Calculated properties

rev-vdW-DF2 predicts that the CH3C(O)CHCCH2–ScSi(010) adsorption system (scandium/silicon surface termination, Miller indices in the c < a < b setting) (remark: the program warned about an electronic state) has a nearest-neighbour C_ads–Sc_surf distance of 2.32 angstrom, a nearest-neighbour H_ads–Sc_surf distance of 2.14 angstrom, a nearest-neighbour O_ads–Sc_surf distance of 2.01 angstrom, a max. C-C bond length (adsorbate) of 1.51 angstrom and a carbon–oxygen bond length in the adsorbate of 1.32 angstrom.